Pt5GeP (space group P4/mmm, #123)
functional: MACE-MPA-0 (machine-learned potential)
ΔE_f: -0.33 eV per atom

FePd3Ag (space group Cmcm)
functional: MGGAC
calculated bandgap: 0.00 eV

SnTi2Ca2O8 (space group C2/m, #12), uniaxial strain ε = +1.5% along [001]
functional: HSE06+BSE
binding energy E_bind of the lowest momentum-direct exciton: 1.076 eV
lowest dipole-allowed exciton energy: 3.848 eV
refractive index n at 589 nm with electron-hole interaction: 2.145

Al2Co8MoNb (space group P3m1, #156)
functional: PBEsol
DOS near E_F (about ±0.4 eV): 1.312 states/eV per atom
degree of spin polarisation around E_F: -7.19 %
isotropic shear modulus μ (Hill approximation): 92.98 GPa
aggregate Young's modulus Y (VRH): 246.8 GPa
elastic stiffness c11: 403.2 GPa
elastic stiffness c12: 169.2 GPa

PdMnP (space group Pmmn, #59), moments alternating up-down-up-down
functional: PBEsol
maximum site-projected spin moment: 0.001 μ_B
E − E(FM start): 238.5 meV per Mn atom
DOS near E_F (about ±0.4 eV): 1.282 states/eV per atom

CuGe4Se5 (space group Immm)
functional: SevenNet-l3i5 (machine-learned potential)
mean atomic volume: 21.5 Å^3/atom

Ni5Co4Mo3 (space group P4/mmm, #123)
functional: MACE-MPA-0 (machine-learned potential)
mean atomic volume: 11.8 Å^3/atom

RhCaRbF6 (space group F-43m, #216)
functional: r2SCAN
calculated direct gap E_g,dir: 2.702 eV

NaTaO2 (space group P63/mmc)
functional: PBEsol
ΔE_f: -2.32 eV per atom

CsVI6 (space group F-43m)
functional: PBEsol
magnetic moment: 0.05 μ_B/atom

ReW2S4Te2 (space group P3m1, #156)
functional: LDA
remark: doubtful: it includes the strain energy of another functional's geometry
ΔE_f: -0.58 eV per atom

PdCoFe10 (space group C2/m, #12), uniaxial strain ε = -1% along [010]
functional: HSE06
DOS near E_F (about ±0.4 eV): 0.362 states/eV per atom
degree of spin polarisation around E_F: -43.39 %
maximum site-projected spin moment: 3.179 μ_B